First-principles data

Compound; Symmetry; System; Theory; Remark; Result
monoclinic hafnium dioxide; No. 14; interstitial N atom adjacent to an interstitial N atom; DFT-HSE06; "the host may rearrange around N_i–N_i(-4); N_i–N_i(-4) may not be converged; N_i–N_i(-6) can rearrange into a lower defect; N_i–N_i(-6) is lower with its parts further apart; the host may rearrange around N_i–N_i(-6); N_i–N_i(-6) may not be converged"; "(-6/-4) charge transition level above the VBM 4.99 eV; (-6/-4) charge transition level below the CBM 0.69 eV"
Ti5Si3B; No. 193; (0001) surface, Ti3Si3 termination above Ti2B and, on the other side, Ti2B termination above Ti3Si3; DFT-r2SCAN; -; "average surface energy 2.36 J/m2; mean direction-averaged surface stress (tensile positive) 0.9 N/m"